HSE06 hybrid DFT predicts that Al4CdP4Se (R3m) has a computed least direct gap of 3.09 eV, a density of 3.22 g/cm³ and an energy above competing phases of 37 meV/atom.
HSE06 hybrid DFT predicts that Na5NbO5 (C2/c) has a computed least direct gap of 4.18 eV.